DFT results

orthorhombic Hf2TiCrN4 [No. 25], biaxial ε_∥ = -1.6%, (100) plane by PBEsol (remark: doubtful: the k-mesh, or the interpolation on it, may be too coarse) -> net moment 0.24 μB per atom
Fe6Ga2N [P4/mmm], +2.4% biaxial strain in the (001) plane by HSE06 -> net moment 1.72 μB per atom
orthorhombic ordered Co2VSi1.5Ge0.5 [No. 38] by r2SCAN+rVV10 -> net moment 0.51 μB per atom
orthorhombic TaTiCo6 [No. 25], biaxial ε_∥ = -2%, (001) plane by r2SCAN (remark: doubtful) -> net moment 0.86 μB per atom
α-O [No. 12], external pressure of 4.5 GPa by LDA -> net moment 1.00 μB per atom
tetragonal WCo2Rh [No. 139], external pressure of 5 GPa by PBEsol -> net moment 0.00 μB per atom
trigonal Ti2VSSe5 [No. 156], constrained to the Hf2VSSe5 lattice by r2SCAN+D3(BJ) -> net moment 0.12 μB per atom
tetragonal Mn5CoZn4 [No. 123] by r2SCAN+rVV10 -> net moment 1.99 μB per atom
RhAgP2O8 [C2/m] by HSE06 -> net moment 0.00 μB per atom
Co4Ge [C2/c] by r2SCAN -> net moment 1.30 μB per atom
triclinic CuS2C2O6F6 [No. 2], -1.5% strain along [010], no Poisson relaxation by rev-vdW-DF2 -> net moment 0.06 μB per atom
trigonal IrCo4Ni3 [No. 156] by r2SCAN -> net moment 1.29 μB per atom
orthorhombic ordered MnGa0.25Al0.75 [No. 47], ferromagnetic (100) planes stacked antiferromagnetically by PBEsol -> net moment 0.00 μB per atom
tetragonal MgTaCo6 [No. 123] by BLYP -> net moment 0.80 μB per atom
tetragonal Cs2MoBr5I [No. 107], -2.25% biaxial strain parallel to (001), zero out-of-plane strain by HSE06 -> net moment 0.22 μB per atom
monoclinic Ru2Co3Ni [No. 6] by r2SCAN -> net moment 1.09 μB per atom